- trigonal ordered CdSe0.5Te0.5 (P3m1, trigonal), (11-20) face, 4.5 Å film: WC calculated bandgap 2.29 eV
- Zr3Cu2Au2Pb2 (Amm2): PBE (remark: doubtful: it includes the strain energy of another functional's geometry) ΔE_mix vs. P-62m Zr3Cu4Pb2 and P-62m Zr3Au4Pb2 -2.072 meV per atom
- trigonal ordered Hf0.8Zr0.2Se1.8Te0.2 (P3m1, trigonal), neutral interstitial Cu atom, 45-atom cell: PBE+D3(BJ) largest atomic shift in the host crystal 0.085 Å
- trigonal AuYSe2 (P3m1, trigonal): r²SCAN volume 27.4 Å³/atom
- trigonal ordered MoS0.25Se0.75Te (P3m1, trigonal), neutral Te antisite on the Se site (site 2 of 3), 48-atom cell: r2SCAN+rVV10 average nearest-neighbor outward relaxation at the defect site 0.061 Å, largest atomic shift in the host crystal 0.068 Å
- hexagonal AuAg3 (P63/mmc, hexagonal), (0001) face, 4.7 Å film: RPBE (remark: doubtful) density of states within about 0.2 eV of the Fermi energy 0.262 states/eV per atom
- WSSe, 2D sheet: PBEsol a 3.207 Å, ⟨d_NN⟩ 2.443 Å, thickness t measured between outermost atomic centres 3.243 Å, average distance from W to its 6 nearest neighbors 2.462 Å
- CsTlClI (P4mm), (110) surface, 10.2 Å film: HSE06@PBE electron affinity χ 1.87 eV